Calculated properties

Calculations on a rock-salt CaO supercell with 8 of its 16 Ca atoms replaced by Be (one SQS realization, zero-stress geometry, s.g. P1) with r2SCAN+rVV10 (remark: not checked against measurements; the rock-salt cell is probably only metastable; the rock-salt cell is partly reconstructed) yield a mean bond length of Be of 1.588 Å, a shortest bond of Be of 1.493 Å, an effective coordination number of Be of 3.2, a largest displacement of Be from its ideal site of 1.49 Å, a mean bond length of Ca of 2.337 Å and a shortest bond of Ca of 2.147 Å.